- gas-phase reaction MoO2Br2 + cyclo[CH2SiH2CH2SiH2] → MoO2(CH2SiH2CH2SiH2Br)Br, second reactant: a molecular model of a carbosilane ring of two Si; surface modeled: a low-k organosilicate: ωB97M-V//ωB97X-D3(BJ) (remark: not checked against measurements; the new group bends back onto the metal, which a surface may not allow) reaction enthalpy at 298 K -74.0 kJ/mol, Gibbs energy of reaction at 100 °C and 1 bar -11.7 kJ/mol, Gibbs energy of reaction at 200 °C and 1 bar 6.2 kJ/mol, Gibbs energy of reaction at 300 °C and 1 bar 24.1 kJ/mol, Gibbs energy of reaction at 400 °C and 1 bar 42.0 kJ/mol
- gas-phase reaction Zn(nPr)2 → ZnH(nPr) + propene: ωB97M(2)//PBE0-D3(BJ) (remark: not checked against measurements) reaction enthalpy at 298 K 97.8 kJ/mol
- the gas-phase silylation RuOF4 + SiH4 → RuO(SiH3)F3 + HF: r2SCAN-D4//ωB97X-D3(BJ) (remark: not checked against measurements; a species has a lower, rearranged form) reaction enthalpy at 298 K -72.3 kJ/mol
- gas-phase reaction Si(CH3)3(OCH(CH2N(CH3)2)(CH3)) → CH3N(CH3)CH2CHCH2 + Si(CH3)3(OH): r2SCAN-D4//PBE0-D3(BJ) (remark: not checked against measurements) reaction enthalpy at 298 K 67.4 kJ/mol
- the gas-phase reaction Si(CH3)3(N(CH3)2) → Si(CH3)(N(CH3)2) + C2H6: PBE0-D3(BJ) (remark: not checked against measurements) reaction enthalpy at 298 K 206.2 kJ/mol, reaction entropy at 298 K and 1 bar 142 J/(mol K)
- the gas-phase ligand exchange AlH(CH3)2 + SiH2Cl2 → AlH(CH3)Cl + SiH2ClCH3: PW6B95-D3(BJ)//ωB97X-D3(BJ) (remark: not checked against measurements) reaction enthalpy at 298 K -81.9 kJ/mol
- gas-phase reaction Rh2Cl2(PF3)4 → Rh2Cl2(PF3)3 + PF3: r2SCAN+rVV10//PBE0-D3(BJ) (remark: not checked against measurements) reaction enthalpy at 298 K 231.0 kJ/mol
- gas-phase oxidative addition Ir(MeCp) + SiH4 → IrH(MeCp)(SiH3): CCSD(T)//ωB97X-D3(BJ) (remark: the same calculation in ωB97M-V missed its lab check on transition metals' reaction enthalpies; strong spin-orbit coupling is left out) reaction enthalpy at 298 K -315.1 kJ/mol
- gas-phase reaction BiH2Ph → BiH + C6H6: PBE0-D3(BJ) (remark: not checked against measurements; spin-orbit coupling is treated only roughly) reaction enthalpy at 298 K -21.0 kJ/mol, reaction entropy at 298 K and 1 bar 106 J/(mol K)
- the gas-phase reaction Rh(MeCp)(chd) + NH3 → Rh(NH2)(chd) + MeCpH, chd: 1,3-cyclohexadiene: ωB97M-V//PBE0-D3(BJ) (remark: not checked against measurements) reaction enthalpy at 298 K 206.5 kJ/mol, Gibbs energy of reaction at 298 K and 1 bar 193 kJ/mol, Gibbs energy of reaction at 500 K and 1 bar 182 kJ/mol, Gibbs energy of reaction at 700 K and 1 bar 172 kJ/mol
- gas-phase reaction cyclo[C(CH3)CH2CH2CHCHCH] → cyclo[C(CH2)CH2CHCHCHCH] + H2: PBE0-D3(BJ) (remark: not checked against measurements) reaction enthalpy at 298 K 128.3 kJ/mol, reaction entropy at 298 K and 1 bar 120 J/(mol K)
- gas-phase reaction AlH2(NEt2) → AlH2(NHEt) + C2H4: ωB97M(2)//PBE0-D3(BJ) (remark: not checked against measurements) reaction enthalpy at 298 K 73.1 kJ/mol